Computed values

The band of the antisymmetric N-H stretch of weakly hydrogen-bonded NH2 bonded to Hf and Si (mixed with the N-H stretch of weakly hydrogen-bonded NH bonded to two Si; one mode per cell) at the reacting site after the step N-H* + Hf(NMe2)4 → N-Hf(NMe2)3* + HNMe2 on β-Si3N4(0001) with 6.0 NH2 and 6.0 NH per nm² (1.5 nm² cell) was studied in DFT (PBEsol) (remark: such values missed their lab check in r2SCAN+rVV10; the product may have lower forms), where its harmonic wavenumber equals 3433 cm-1. Within r²SCAN+rVV10, the band of the C-H stretch of CH3 bonded to N (the higher in wavenumber of 2 such; 2 modes per cell) at the reacting site before the step NMe2* + H* → HNMe2 (earlier: HNMe2 dissociates at a bond to H) on pristine Mo(110) slab (1.1 nm² cell) (remark: such values missed their lab check in r2SCAN+rVV10) is found to have a harmonic wavenumber (intensity-weighted mean) of 2981 cm-1, an anharmonic wavenumber (Morse estimate) of 2829 cm-1 and a harmonic wavenumber with D in place of H of 2188 cm-1.